Simulation summary

MoCr7 [I4/mmm, no. 139], -2% (001) biaxial strain | HSE06 | average DOS within approximately ±0.2 eV of the Fermi level 0.384 states/eV per atom | energy difference ΔE with respect to the unstrained lattice 19.91 meV atom⁻¹ | mean biaxial stress (tension positive) -13.73 GPa